Compound, Symmetry, System, Functional, Remark, Result
ZrPtSe₄, P2/m, -, r2SCAN+rVV10, doubtful: it includes the strain energy of another functional's geometry, heat of formation -0.91 eV atom⁻¹
V₂CrFe, Fm3̄m, cell parameters taken from V₂MoFe, PBEsol, -, N(E) within ~0.2 eV of EF 0.573 states/eV per atom; shear modulus (VRH average) 88.84 GPa; Hill Young's modulus EH 227.3 GPa; C11 374.4 GPa; C12 70.51 GPa; C44 61.07 GPa
Pt7Al, Fm-3m, +1% uniaxial strain along [111], PBEsol, -, strain energy 1.093 meV atom⁻¹; uniaxial stress σ (positive in tension) 2.402 GPa
Co₄NiPd₃, R3̄m, -, r2SCAN, -, N(E) within ~0.2 eV of EF 0.982 states/eV per atom; spin polarisation near the Fermi level -74.34 %; maximum local spin moment 2.037 Bohr magnetons
Ca₂SnO₄, Pbam, -1.5% biaxial strain parallel to (010), r2SCAN, doubtful, directional harmonic mean hole mass ⟨1/mh*⟩⁻¹ 3.725 m0
NiAuCu3In, P3m1, -, HSE06, -, volume 14.1 Å³ per atom
Co₂B, I4/mcm, NSP calculation, RPA@PBEsol, doubtful: it includes the strain energy of another functional's geometry, energy difference ΔE relative to the calculation started from ferromagnetic (FM) order 85.01 meV per Co atom
Ga₄NP₂As, Cm, +1.5% [001] uniaxial strain, PBEsol, -, strain energy 1.751 meV atom⁻¹; uniaxial stress σ (positive in tension) 2.093 GPa